HfPtS4 [P2/m, no. 10], isolated sheet, 2L; PBE+D3(BJ); VBM depth below vacuum 6.1 eV
(001) pyrite-type MgF2 surface, 7.4 Å thick layer; PBE; VBM depth below vacuum 8.1 eV